We ran r2SCAN on Cd on In's site next to P on In's site in zinc-blende InP (F-43m) (charge -1) and found that its In Bader charge (one atom, 3.6 Å from the defect center) is 0.82 e, its P Bader charge (one atom, 3.7 Å from the defect center) is -0.81 e, its In Bader charge (one atom, 4.0 Å from the defect center) is 0.80 e, its In Bader charge (one atom, 4.1 Å from the defect center) is 0.83 e, its P Bader charge (mean of 2 atoms, 4.1 Å from defect centre) is -0.82 e and its In Bader charge (mean of 2 atoms, 4.7 Å from defect centre) is 0.81 e.